crystal; case; functional; remark; result
gaseous GaH2⁺; singlet, cation of: gallium dihydride; ωB97X-D3(BJ); -; "distance from central Ga to ligand H 1.521 Å; H–Ga–H angle 180 deg"
clean Co(0001); "surface Co atom (bonded to 2 H and 9 Co; 0.1 Å above the adsorbate-free surface's top heavy atom) beside reacted CoCp2 (split into C10H8Co (on Co) and 2 × H (on Co)), at a coverage of 1.19/nm²"; PBEsol ΔSCF on r²SCAN+rVV10 geometries; "its lab check passed, but had no case like this; other products may be lower; about the mean of a spin-split line"; ΔBE(Co 2p3/2) vs. the substrate peak -0.14 eV
reaction cyclo[C(CCH2)CCHCHCH]* → cyclo[C(C)CCHCHCH]* + CH2* on Ni/Si-terminated NiSi(111); -; rev-vdW-DF2; "not checked against measurements; the surface itself rearranges"; energy change of the surface reaction, each species adsorbed on its own 0.05 eV
amorphous In-Zn mixed oxide with a molar In-to-Zn ratio of 2:1; "O atom (bonded to 3 In and 1 Zn; 3.91 Å from the defect) at interstitial H (charge -1; as H on metal; nearest metals Zn at 1.7 Å, In at 1.8 Å, Zn at 3.0 Å, In at 3.2 Å and In at 3.3 Å)"; r2SCAN meta-GGA; "such values missed their lab check; a learned potential made the glass; usually not the lowest form at this charge; the sign means little, as η is near 1"; "¹⁷O quadrupolar coupling constant C_Q 1.72 MHz; electric field gradient asymmetry parameter 0.95"